charge-compensated Tm-doped tetragonal Hf$_{0.5}$Zr$_{0.5}$O$_{2}$ (P42/nmc) with Tm on 18.8% of cation sites and vacancies on 4.69% of O sites (0 GPa, Hf$_{13}$Zr$_{13}$Tm$_{6}$O$_{61}$ quasirandom supercell, single configuration) was studied in HSE06 (remark: the same calculation in r2SCAN+rVV10 missed its lab check; the tetragonal cell is distorted, and is tetragonal only on average; nearer to cubic than to tetragonal), where its direction-averaged clamped-strain static permittivity equals 33.9, its lowest principal static dielectric constant at constant strain equals 27.6, its intermediate principal static dielectric constant at constant strain equals 32.1 and its maximum principal value of the clamped static dielectric tensor (constant strain) equals 41.8. Ga-substituted m-phase Hf$_{0.5}$Zr$_{0.5}$O$_{2}$ (P21/c) with a Ga cation fraction of 6.25% and a compensating O-vacancy fraction of 1.56% (in-plane lattice fixed to the polar phase's (001) plane at -1% biaxial strain, most stable orientation of this phase, one Hf$_{15}$Zr$_{15}$Ga$_{2}$O$_{63}$ special quasirandom structure) was studied in r2SCAN (remark: not checked against measurements), where its direction-averaged clamped-strain static permittivity equals 18.6, its static permittivity normal to the film at fixed strain, with its long axis along the film's normal and its twofold axis in the film's plane equals 16.2, its direction-averaged optical permittivity equals 4.67, its lowest principal static dielectric constant at constant strain equals 15.6, its intermediate principal static dielectric constant at constant strain equals 19.6 and its maximum principal value of the clamped static dielectric tensor (constant strain) equals 20.5. vacancy-compensated Y-doped Pca2₁ ZrO$_{2}$, Y on 6.25% of cation sites and vacancies on 1.56% of O sites ((001) epitaxial film, -2% biaxial strain, alloy modeled by one Zr$_{30}$Y$_{2}$O$_{63}$ SQS) was studied in r²SCAN+rVV10 (remark: not checked against measurements), where its direction-averaged clamped-strain static permittivity equals 23.9, its through-thickness static dielectric constant at fixed strain equals 28.0, its direction-averaged optical permittivity equals 4.98, its static dielectric constant for E ∥ a (long axis), clamped cell equals 19.9, its low-frequency dielectric constant along [010], clamped cell equals 23.9 and its κ along the polar axis c (static, fixed strain) equals 28.0. Within r²SCAN+rVV10, tetragonal (P42/nmc) ZrO2 with Y on 9.38% of the cation sites and V on 9.38% of the cation sites (stress-free, one quasi-random Zr26Y3V3O64 cell) (remark: this method missed its lab check) is found to have a direction-averaged clamped-strain static permittivity of 36.5, a lowest principal static dielectric constant at constant strain of 23.9, an intermediate principal static dielectric constant at constant strain of 38.1 and a maximum principal value of the clamped static dielectric tensor (constant strain) of 47.3. Within r2SCAN, La,Ga-codoped m-ZrO$_{2}$ (P21/c), 6.25% La and 6.25% Ga per cation site, compensating V_O on 3.12% of O sites (0 GPa, Zr$_{28}$La$_{2}$Ga$_{2}$O$_{62}$ quasirandom supercell, single configuration) is found to have a direction-averaged clamped-strain static permittivity of 22.1, a lowest principal static dielectric constant at constant strain of 18.6, an intermediate principal static dielectric constant at constant strain of 22.4 and a maximum principal value of the clamped static dielectric tensor (constant strain) of 25.3. Within r2SCAN, polar Pca2₁ ZrO$_{2}$ with cation-site fractions of 12.5% Al and 12.5% Ta (0 GPa, Zr$_{24}$Al$_{4}$Ta$_{4}$O$_{64}$ quasirandom supercell, single configuration) is found to have a direction-averaged clamped-strain static permittivity of 29.5, a static dielectric constant for E ∥ a (long axis), clamped cell of 20.0, a low-frequency dielectric constant along [010], clamped cell of 33.6 and a κ along the polar axis c (static, fixed strain) of 35.1. vacancy-compensated Be-doped Pca2₁ Hf$_{0.5}$Zr$_{0.5}$O$_{2}$, Be on 3.12% of cation sites and vacancies on 1.56% of O sites ((001) epitaxial film, 0% biaxial strain, alloy modeled by one Zr$_{16}$Hf$_{15}$BeO$_{63}$ SQS) was studied in PBEsol (remark: not checked against measurements), where its direction-averaged clamped-strain static permittivity equals 23.9, its through-thickness static dielectric constant at fixed strain equals 25.0, its direction-averaged optical permittivity equals 5.23, its static dielectric constant for E ∥ a (long axis), clamped cell equals 20.6, its low-frequency dielectric constant along [010], clamped cell equals 26.0 and its κ along the polar axis c (static, fixed strain) equals 25.0. tetragonal (P42/nmc) HfO2 with Al on 3.12% of the cation sites and Ta on 3.12% of the cation sites (stress-free, one quasi-random Hf30AlTaO64 cell) was studied in LDA (remark: the same calculation in r2SCAN+rVV10 missed its lab check; the cell is held, and may deform if free; functionals disagree widely), where its direction-averaged clamped-strain static permittivity equals 59.4, its lowest principal static dielectric constant at constant strain equals 18.7, its intermediate principal static dielectric constant at constant strain equals 73.8 and its maximum principal value of the clamped static dielectric tensor (constant strain) equals 85.8. Within LDA, (Lu, Nb) co-doped monoclinic Hf$_{0.5}$Zr$_{0.5}$O$_{2}$ (P21/c) with 12.5% Lu and 12.5% Nb on the cation sites (0 GPa, Hf$_{12}$Zr$_{12}$Lu$_{4}$Nb$_{4}$O$_{64}$ quasirandom supercell, single configuration) is found to have a direction-averaged clamped-strain static permittivity of 19.7, a lowest principal static dielectric constant at constant strain of 15.8, an intermediate principal static dielectric constant at constant strain of 20.6 and a maximum principal value of the clamped static dielectric tensor (constant strain) of 22.7. (Mg, Ta) co-doped monoclinic ZrO$_{2}$ (P21/c) with 3.12% Mg and 6.25% Ta on the cation sites (0 GPa, Zr$_{29}$Ta$_{2}$MgO$_{64}$ quasirandom supercell, single configuration) was studied in PBEsol, where its direction-averaged clamped-strain static permittivity equals 21.0, its lowest principal static dielectric constant at constant strain equals 17.1, its intermediate principal static dielectric constant at constant strain equals 21.9 and its maximum principal value of the clamped static dielectric tensor (constant strain) equals 23.9. Within PBEsol, vacancy-compensated Y-doped Pca2₁ HfO$_{2}$, Y on 6.25% of cation sites and vacancies on 1.56% of O sites ((111) epitaxial film, -1% biaxial strain, alloy modeled by one Hf$_{30}$Y$_{2}$O$_{63}$ SQS) (remark: not checked against measurements) is found to have a direction-averaged clamped-strain static permittivity of 21.7, a through-thickness static dielectric constant at fixed strain of 22.1, a direction-averaged optical permittivity of 5.07, a static dielectric constant for E ∥ a (long axis), clamped cell of 19.3, a low-frequency dielectric constant along [010], clamped cell of 23.3 and a κ along the polar axis c (static, fixed strain) of 22.4. Within r²SCAN+rVV10, Be-substituted m-phase ZrO$_{2}$ (P21/c) with a Be cation fraction of 3.12% and a compensating O-vacancy fraction of 1.56% (in-plane lattice fixed to the polar phase's (111) plane at +2% biaxial strain, most stable orientation of this phase, one Zr$_{31}$BeO$_{63}$ special quasirandom structure) (remark: not checked against measurements) is found to have a direction-averaged clamped-strain static permittivity of 21.1, a static ε^S$_{33}$ in the film frame, long axis at ~55° and twofold axis at ~55° to the film normal, normal within the obtuse monoclinic angle of 21.3, a direction-averaged optical permittivity of 4.96, a lowest principal static dielectric constant at constant strain of 18.7, an intermediate principal static dielectric constant at constant strain of 21.9 and a maximum principal value of the clamped static dielectric tensor (constant strain) of 22.8. vacancy-compensated Ca-doped Pca2₁ Hf$_{0.5}$Zr$_{0.5}$O$_{2}$, Ca on 3.12% of cation sites and vacancies on 1.56% of O sites ((111) epitaxial film, -3% biaxial strain, alloy modeled by one Zr$_{16}$Hf$_{15}$CaO$_{63}$ SQS) was studied in r2SCAN (remark: not checked against measurements), where its direction-averaged clamped-strain static permittivity equals 23.5, its through-thickness static dielectric constant at fixed strain equals 25.8, its direction-averaged optical permittivity equals 4.82, its static dielectric constant for E ∥ a (long axis), clamped cell equals 19.2, its low-frequency dielectric constant along [010], clamped cell equals 23.5 and its κ along the polar axis c (static, fixed strain) equals 27.6. a NaCl-type MgO–BeO superlattice with (110) orientation (4 and 2 cation planes in turn, stress-free, space group P21, pseudocubic axes a ≤ b, single domain at 0 K and fixed strain) was studied in r²SCAN+rVV10 with PBEsol's Born charges and ε∞ (remark: not checked against measurements; r2SCAN+rVV10 misses the rise in permittivity seen in real (Be,Mg)O films), where its Tr(ε$_{static}$)/3 equals 9.50, its out-of-plane static dielectric constant equals 7.90, its ε$_{s}$ along a equals 9.90, its zero-frequency dielectric constant for E ∥ b equals 7.50 and its zero-frequency relative permittivity for E ∥ c equals 11.1. Within LDA, Dy-doped rutile TiO$_{2}$ with 1 Dy replacing Ti and 1 interstitial H per 8 formula units (lowest-energy configuration found, relaxed to zero stress, space group P1, ideal rutile axes with a ≤ b, single domain at 0 K and constant strain) (remark: the same calculation in r2SCAN+rVV10 missed its lab check; undoped rutile TiO2 comes out much too soft) is found to have a Tr(ε$_{static}$)/3 of 65.2, an ε$_{s}$ along a of 56.9, a zero-frequency dielectric constant for E ∥ b of 64.4 and a zero-frequency relative permittivity for E ∥ c of 74.3. vacancy-compensated Y-doped Pca2₁ ZrO$_{2}$, Y on 6.25% of cation sites and vacancies on 1.56% of O sites (0 GPa, Zr$_{30}$Y$_{2}$O$_{63}$ quasirandom supercell, single configuration) was studied in r²SCAN+rVV10, where its direction-averaged clamped-strain static permittivity equals 25.3, its direction-averaged optical permittivity equals 4.97, its static dielectric constant for E ∥ a (long axis), clamped cell equals 21.2, its low-frequency dielectric constant along [010], clamped cell equals 26.3 and its κ along the polar axis c (static, fixed strain) equals 28.3. Within r2SCAN, Fe-substituted m-phase HfO$_{2}$ (P21/c) with a Fe cation fraction of 6.25% and a compensating O-vacancy fraction of 1.56% (0 GPa, Hf$_{30}$Fe$_{2}$O$_{63}$ quasirandom supercell, single configuration) is found to have a direction-averaged clamped-strain static permittivity of 18.0, a lowest principal static dielectric constant at constant strain of 15.4, an intermediate principal static dielectric constant at constant strain of 18.7 and a maximum principal value of the clamped static dielectric tensor (constant strain) of 20.0. Within r²SCAN+rVV10, HfO$_{2}$:Sn (6.25 cat%) in the monoclinic P21/c phase (in-plane lattice fixed to the polar phase's (111) plane at -2% biaxial strain, most stable orientation of this phase, one Hf$_{30}$Sn$_{2}$O$_{64}$ special quasirandom structure) (remark: not checked against measurements; the monoclinic phase is strongly distorted) is found to have a direction-averaged clamped-strain static permittivity of 19.8, an ε$_{r}$,⊥ (static, clamped), long axis ~55° and twofold axis ~55° to the film's normal, normal within its acute angle of 19.0, a direction-averaged optical permittivity of 4.54, a lowest principal static dielectric constant at constant strain of 14.2, an intermediate principal static dielectric constant at constant strain of 19.4 and a maximum principal value of the clamped static dielectric tensor (constant strain) of 25.8. Within PBEsol, SrTiO$_{3}$ in the perovskite structure with 1 vacant Sr site and 1 vacant O site for every 8 formula units (lowest-energy configuration found, relaxed at zero stress, space group Cm, pseudocubic axes a ≤ b ≤ c, single domain, clamped, 0 K) (remark: the same calculation in r2SCAN+rVV10 missed its lab check; functionals disagree on whether it's polar; the cell is polar, so this may be a frozen ferroelectric's response; omits the quantum motion that keeps real SrTiO3 non-polar) is found to have a Tr(ε$_{static}$)/3 of 135, an ε$_{s}$ along a of 82.9, a zero-frequency dielectric constant for E ∥ b of 82.9 and a zero-frequency relative permittivity for E ∥ c of 238. tetragonal (P42/nmc) HfO2 with Ba on 3.12% of the cation sites and Nb on 6.25% of the cation sites (stress-free, one quasi-random Hf29Nb2BaO64 cell) was studied in r²SCAN+rVV10 (remark: this method missed its lab check; the tetragonal cell is distorted, and is tetragonal only on average), where its direction-averaged clamped-strain static permittivity equals 30.3, its lowest principal static dielectric constant at constant strain equals 22.5, its intermediate principal static dielectric constant at constant strain equals 31.6 and its maximum principal value of the clamped static dielectric tensor (constant strain) equals 36.8. Within r²SCAN+rVV10, HfO$_{2}$:Ti (25 cat%) in the monoclinic P21/c phase (0 GPa, Hf$_{24}$Ti$_{8}$O$_{64}$ quasirandom supercell, single configuration) is found to have a direction-averaged clamped-strain static permittivity of 21.8, a lowest principal static dielectric constant at constant strain of 16.4, an intermediate principal static dielectric constant at constant strain of 22.8 and a maximum principal value of the clamped static dielectric tensor (constant strain) of 26.3. Within r²SCAN+rVV10 with PBEsol's Born charges and ε∞, rutile-phase TiO$_{2}$ containing 1 Al and 1 Ta in place of Ti atoms per 8 formula units (Cm symmetry, lowest in energy of the configurations tested, zero-stress cell, axes as in ideal rutile (a ≤ b), single domain at constant strain and 0 K) (remark: this method missed its lab check; the cell is polar, so this may be a frozen ferroelectric's response; undoped rutile TiO2 comes out much too soft) is found to have a Tr(ε$_{static}$)/3 of 107, an ε$_{s}$ along a of 114, a zero-frequency dielectric constant for E ∥ b of 114 and a zero-frequency relative permittivity for E ∥ c of 91.4. Within PBEsol, Sc-substituted m-phase Hf$_{0.5}$Zr$_{0.5}$O$_{2}$ (P21/c) with a Sc cation fraction of 6.25% and a compensating O-vacancy fraction of 1.56% (in-plane lattice fixed to the polar phase's (001) plane at -3% biaxial strain, most stable orientation of this phase, one Hf$_{15}$Zr$_{15}$Sc$_{2}$O$_{63}$ special quasirandom structure) (remark: not checked against measurements) is found to have a direction-averaged clamped-strain static permittivity of 18.0, a static permittivity normal to the film at fixed strain, with its long axis along the film's normal and its twofold axis in the film's plane of 15.7, a direction-averaged optical permittivity of 5.14, a lowest principal static dielectric constant at constant strain of 15.4, an intermediate principal static dielectric constant at constant strain of 18.8 and a maximum principal value of the clamped static dielectric tensor (constant strain) of 19.7. Within r²SCAN+rVV10, P42/nmc tetragonal Hf$_{0.5}$Zr$_{0.5}$O$_{2}$ containing 3.12% aluminum and 3.12% tantalum on the metal sites (0 GPa, Hf$_{15}$Zr$_{15}$AlTaO$_{64}$ quasirandom supercell, single configuration) (remark: this method missed its lab check; the cell is held, and may deform if free; functionals disagree widely) is found to have a direction-averaged clamped-strain static permittivity of 57.0, a lowest principal static dielectric constant at constant strain of 18.0, an intermediate principal static dielectric constant at constant strain of 59.6 and a maximum principal value of the clamped static dielectric tensor (constant strain) of 93.3. an anatase TiO$_{2}$ supercell of 8 formula units with 4 Ti replaced by Sc and 2 O vacancies (most stable of the configurations tested, unstressed C2/m structure, axes as in ideal anatase with a ≤ b, single-domain constant-strain values at 0 K) was studied in r²SCAN+rVV10 with PBEsol's Born charges and ε∞ (remark: this method missed its lab check; the anatase cell is partly reconstructed), where its Tr(ε$_{static}$)/3 equals 15.5, its ε$_{s}$ along a equals 13.1, its zero-frequency dielectric constant for E ∥ b equals 16.0 and its zero-frequency relative permittivity for E ∥ c equals 17.3. monoclinic (P21/c) Hf0.5Zr0.5O2 with Mg on 3.12% of the cation sites and compensating vacancies on 1.56% of the O sites (stress-free, one quasi-random Zr16Hf15MgO63 cell) was studied in HSE06, where its direction-averaged clamped-strain static permittivity equals 17.9, its lowest principal static dielectric constant at constant strain equals 15.2, its intermediate principal static dielectric constant at constant strain equals 18.5 and its maximum principal value of the clamped static dielectric tensor (constant strain) equals 19.9. tetragonal (P42/nmc) HfO2 with Mg on 3.12% of the cation sites and compensating vacancies on 1.56% of the O sites (clamped to the polar phase's (001) plane at 0% biaxial strain, in its own lowest orientation, one quasi-random Hf31MgO63 cell) was studied in r²SCAN+rVV10 (remark: this method missed its lab check; the tetragonal cell is distorted, and is tetragonal only on average; the atoms moved further after the cell was relaxed, which leaves some stress), where its direction-averaged clamped-strain static permittivity equals 33.0, its static κ normal to the film at fixed strain, in-plane fourfold axis equals 46.7, its lowest principal static dielectric constant at constant strain equals 19.4, its intermediate principal static dielectric constant at constant strain equals 32.7 and its maximum principal value of the clamped static dielectric tensor (constant strain) equals 47.0. La,F-codoped monoclinic HfO$_{2}$ (P21/c) with La on 3.12% of cation sites and F on 1.56% of anion sites (0 GPa, Hf$_{31}$LaO$_{63}$F quasirandom supercell, single configuration) was studied in r2SCAN, where its direction-averaged clamped-strain static permittivity equals 18.0, its lowest principal static dielectric constant at constant strain equals 14.8, its intermediate principal static dielectric constant at constant strain equals 18.7 and its maximum principal value of the clamped static dielectric tensor (constant strain) equals 20.3. Within PBEsol, polar o-Hf$_{0.5}$Zr$_{0.5}$O$_{2}$ with 6.25% of the cations replaced by Sn ((001) epitaxial film, -2% biaxial strain, alloy modeled by one Hf$_{15}$Zr$_{15}$Sn$_{2}$O$_{64}$ SQS) (remark: not checked against measurements) is found to have a direction-averaged clamped-strain static permittivity of 22.3, a through-thickness static dielectric constant at fixed strain of 23.7, a direction-averaged optical permittivity of 5.33, a static dielectric constant for E ∥ a (long axis), clamped cell of 19.6, a low-frequency dielectric constant along [010], clamped cell of 23.5 and a κ along the polar axis c (static, fixed strain) of 23.7. vacancy-compensated Ba-doped Pca2₁ ZrO$_{2}$, Ba on 6.25% of cation sites and vacancies on 3.12% of O sites ((111) epitaxial film, 0% biaxial strain, alloy modeled by one Zr$_{30}$Ba$_{2}$O$_{62}$ SQS) was studied in LDA (remark: not checked against measurements), where its direction-averaged clamped-strain static permittivity equals 25.3, its through-thickness static dielectric constant at fixed strain equals 26.3, its direction-averaged optical permittivity equals 5.43, its static dielectric constant for E ∥ a (long axis), clamped cell equals 22.2, its low-frequency dielectric constant along [010], clamped cell equals 25.5 and its κ along the polar axis c (static, fixed strain) equals 28.1. Within LDA, the perovskite polymorph of BaTiO$_{3}$ ((001) film clamped to the lattice of SrVO3, space group P4mm, pseudocubic axes a ≤ b, single domain at 0 K and fixed strain) (remark: the same calculation in r2SCAN+rVV10 missed its lab check; the cell is polar, so this may be a frozen ferroelectric's response) is found to have a Tr(ε$_{static}$)/3 of 35.3, an out-of-plane static κ of 18.2, an ε$_{s}$ along a of 43.9, a zero-frequency dielectric constant for E ∥ b of 43.9 and a zero-frequency relative permittivity for E ∥ c of 18.2. Within HSE06, charge-compensated Ca-doped tetragonal Hf$_{0.5}$Zr$_{0.5}$O$_{2}$ (P42/nmc) with Ca on 3.12% of cation sites and vacancies on 1.56% of O sites (0 GPa, Zr$_{16}$Hf$_{15}$CaO$_{63}$ quasirandom supercell, single configuration) (remark: the same calculation in r2SCAN+rVV10 missed its lab check) is found to have a direction-averaged clamped-strain static permittivity of 59.1, a lowest principal static dielectric constant at constant strain of 19.9, an intermediate principal static dielectric constant at constant strain of 71.9 and a maximum principal value of the clamped static dielectric tensor (constant strain) of 85.6.